At the PBEsol level, a (100) slab of diindium pentatelluride (space group I4/m) (4.0 Å thick) shows a workfunction of 5.56 eV. At the LDA level, a sheet of CdSnS3 (space group R3m) (2 layers) (remark: doubtful) shows a workfunction of 6.79 eV. Experiment gives FeS2 (Pa-3) a = 5.405 Å (pyrite). At the r2SCAN level, pyrite ferrous disulfide shows an a-axis lattice constant of 5.403 Å. At the PET-MAD-S 1.6 (machine-learned potential) level, the (001) surface of MoGe2 (space group Pnma) (8.5 Å film) shows a surface energy per unit area of 2.52 J/m². According to LDA, the (001) surface of CaMoO4 (space group I41/a) (11.1 Å film) has an ionisation energy of 7.63 eV. At the PBEsol level, In substituting for Ge in Mg2SnGeO6 (space group R3) (1 in 4) shows a total magnetic moment per cell of 0.998 Bohr magnetons and a largest local magnetic moment (spin contribution) of 0.084 Bohr magnetons. At the LDA level, a (100) slab of titanium monoaluminide (space group P4/nmm) (7.0 Å thick) (remark: doubtful: it includes the strain energy of another functional's geometry) shows a surface energy per unit area of 1.82 J/m². At the PBE level, a (100) slab of titanium niobium oxide (TiNbO4) (space group Cmmm) (6.7 Å thick) (remark: doubtful: the average over energy may be far from the value at the Fermi level itself, and can even change the other way) shows a DOS within ~0.2 eV of EF of 0.494 states/eV per atom. According to PBE+D3, a (11-20) slab of ordered Ga0.8Al0.2Sb (space group R3m) (4.3 Å thick) has a conduction band minimum below the vacuum level of 3.56 eV. At the r2SCAN level, a neutral vacancy on the oxygen sublattice (V_O) (site 1 of 3) in ordered Ta0.25Nb0.75O2 (space group Cmmm) (24 atoms per supercell, pure elements as reference) shows a defect formation energy of 5.92 eV. According to SCAN, a (010) slab of Y2Sc2AlPN4 (space group Imm2) (6.8 Å thick) has a workfunction of 2.91 eV. According to PET-OMat-S (machine-learned potential), InGa2PAs2 (space group Imm2) has a formation energy referenced to the Imm2 phases of Ga3PAs2 and In3PAs2 of 6.273 meV atom⁻¹. According to MACE-MPA-0+D3(BJ) (machine-learned potential), LaLu5ScAlO12 (space group Cm) has an incompressibility of 138 GPa. According to PBEsol, the (11-20) surface of CdHgAsI (space group R3m) (9.2 Å film) (remark: doubtful: it includes the strain energy of another functional's geometry) has a surface energy per unit area of 0.23 J/m². At the HSE06 level, an ultrathin sheet of BaZrPCl (remark: doubtful) shows an ionisation energy of 3.86 eV. At the PBEsol level, a neutral Zn vacancy in ZnSiAs2 (space group I212121) (under -1% of biaxial strain in the (100) plane (on the ordered crystal's own axes), 32-atom cell, from the pure elements) shows a defect formation energy of 2.04 eV. According to PBEsol, a (11-20) slab of ordered Ga0.5Al0.5As0.5Sb0.5 (space group P3m1) (4.2 Å thick) has a mean distance to the closest neighbouring atom of 2.456 Å, a film thickness t from the outermost nuclear positions of 2.865 Å and a minimum nearest-neighbour distance of 2.410 Å. According to PBEsol, ordered Cd0.2Zn0.8S (space group R3m) has an electron effective mass m* of 0.16 m_0. According to PET-OMat-S (machine-learned potential), a (110) slab of yttrium scandium indium nitride (YSc2In2N5) (space group I4mm) (4.7 Å thick) has a surface energy per unit area of 0.80 J/m². According to PBE0@PBE, a neutral Cl vacancy in RbO3Cl (space group R3m) (35-atom cell) has a calculated E_gap (HOMO-LUMO) of 4.122 eV, a total magnetic moment per cell of 1 Bohr magnetons and a largest local magnetic moment (spin contribution) of 0.265 Bohr magnetons. At the PBEsol level, TiSiC2 (space group P3m1) shows an incompressibility of 180 GPa. At the rev-vdW-DF2 level, ordered PtS0.5SeTe0.5 (space group P3m1) (remark: doubtful: it includes the strain energy of another functional's geometry) shows a ΔHf of -0.34 eV atom⁻¹. According to r2SCAN+D3(BJ), ZrSn3Se7S (space group Cm) has a hole effective mass (harmonic mean over directions) of 0.933 m_0 and a formation energy referenced to the P-3m1 phases of ZrSn3Se8 and ZrSn3S8 of -1.681 meV atom⁻¹. According to r2SCAN, a substitutional arsenic impurity at the silicon site (As_Si) (next to 2 Si, 3 Ti and 4 Zr) in ordered Zr0.5Ti0.5Si (space group Pmc21) (sublattice concentration 1/16) has a ΔE_sub of 0.19 eV. At the PET-MAD-S 1.6 (machine-learned potential) level, Tl3SbS4 (space group I-43m) shows a c11 of 42.43 GPa, a c12 of 12.38 GPa and a c44 of -1.41 GPa. According to PBEsol, cobalt disilicide (space group I4/mmm) (-0.8% biaxial strain in the (001) plane) has a DOS within ~0.4 eV of EF of 0.344 states/eV per atom. At the PBEsol level, a substitutional chromium impurity at the tin site (Cr_Sn) in hafnium tin sulfide (HfSnS4) (space group Imma) (sublattice concentration 1/4) shows a ΔE_sub of -0.36 eV. According to PBE+D3, a (10-10) slab of ordered Sn0.5Ge0.5 (space group P63mc) (H-terminated 7.5 Å slab) has a surface energy referenced to the bulk and molecular H2 of 0.464 J/m². At the PBE+D3(BJ) level, a substitutional phosphorus impurity at the selenium site (P_Se) (site 1 of 2) in ordered In0.25Ga0.75Se0.5S0.5 (space group P3m1) (sublattice concentration 1/8) shows a ΔE_sub of 1.43 eV. According to PBE+D2, Ge2CSi3N8 (space group Pm) (remark: doubtful: it includes the strain energy of another functional's geometry) has a ΔHf of -0.46 eV atom⁻¹. According to LDA, InAl5As6 (space group P-3m1) has a ΔHf of -0.23 eV atom⁻¹. At the PBEsol level, ordered ZrSi0.5Ge1.5 (space group Cm) shows an average distance d_avg from Ge to the 6 nearest atoms of 2.698 Å and an average distance d_avg from Si to the 6 nearest atoms of 2.691 Å.